HSE06 on r2SCAN geometries run on amorphous-phase InGaZnO4, H atom (neighbours In at 1.91 Å (which has 4 O), In at 1.95 Å (5 O); nearest O at 2.53 and 2.54 Å) at an O vacancy holding one H (charge +1; as H on metal; the missing O was bonded to 3 In and 1 Ga; nearest metals In at 1.9 Å, In at 2.1 Å, Ga at 2.4 Å, In at 2.4 Å and Ga at 3.3 Å) (remark: such values missed their lab check, which had only other elements; a learned potential made the glass; includes a lasting rearrangement of the glass) finished: quadrupole coupling C_Q of ²H = 0.059 MHz, field-gradient asymmetry η = 0.21
HSE06 on r2SCAN geometries run on amorphous oxide with a metal composition of In:Ga:Zn = 2:1:1, H atom (neighbours Ga at 1.71 Å (which has 3 O), Zn at 1.85 Å (4 O), In at 2.23 Å (5 O); nearest O at 2.51 and 2.59 Å) at an O vacancy holding two H (charge +2; as one H on metal and a hydroxyl; the missing O was bonded to 1 In, 1 Ga and 1 Zn; nearest metals Ga at 1.8 Å, Zn at 2.1 Å, In at 2.1 Å, Ga at 3.0 Å and Zn at 3.6 Å) (remark: such values missed their lab check, which had only other elements; a learned potential made the glass; includes a lasting rearrangement of the glass; the sign means little, as η is near 1) finished: quadrupole coupling C_Q of ²H = 0.040 MHz, field-gradient asymmetry η = 0.98
r²SCAN run on amorphous oxide with a metal composition of In:Ga:Zn = 1:3:2, H atom (neighbours Ga at 1.56 Å (which has 3 O), Zn at 1.84 Å (4 O); nearest O at 2.58 and 2.62 Å) at an O vacancy holding one H (charge +1; as H on metal; the missing O was bonded to 2 Ga and 1 Zn; nearest metals Ga at 1.7 Å, Zn at 1.9 Å, Ga at 2.1 Å, Ga at 2.9 Å and In at 3.5 Å) (remark: such values missed their lab check, which had only other elements; a learned potential made the glass) finished: quadrupole coupling C_Q of ²H = 0.089 MHz, field-gradient asymmetry η = 0.16